* Pd2Sn in Pnma, r2SCAN structure, axes b < a < c: LAK + Boltzmann transport with a constant mean free path (remark: not checked against measurements) orbital magnetoresistance with the field perpendicular to the current (three-axis average, field × mean free path = 100 T nm) 2.1 %, orbital magnetoresistance with the field perpendicular to the current (three-axis average, field × mean free path = 1000 T nm) 38 %, longitudinal orbital magnetoresistance Δρ/ρ at Bℓ = 100 T nm, averaged over three axes 1.5 %, longitudinal orbital magnetoresistance Δρ/ρ at Bℓ = 1000 T nm, averaged over three axes 26 %
* reactant complex of the gas-phase oxidative addition IrCp + SiH2Cl2 → IrH(SiHCl2)Cp, 2S+1 = 3: r²SCAN-D4//ωB97X-D3(BJ) (remark: not checked against measurements; strong spin-orbit coupling is left out) relative enthalpy at 298 K (vs. separated reactants) -123.3 kJ mol⁻¹
* aluminum nitride, Li–Ti defect pair (LiAl–TiAl), charge-state-specific ground-state geometry: DD-r²SCAN (remark: its two charges lie on unlike sites or axes; not checked against measurements) acceptor level (0/-) above Ev 1.86 eV, pressure coefficient of ε(0/-1) − EV -5 meV/GPa, pressure coefficient of EC − ε(0/-1) 49 meV/GPa
* the bcc Mo(110) / 15 atomic planes of Ta-terminated rock-salt TaN(111) / bcc Mo(110) junction, listed from the bottom up, matched at 6:5:6 surface cells, strained by up to 0.9%, each crystal's close-packed rows turned from the last one's by 19° then 19°: RPBE (remark: the same calculation in r2SCAN missed its lab check; an idealized interface; a layer is distorted or partly rebuilt) adhesion energy between the TaN and the upper Mo 4.58 J/m^2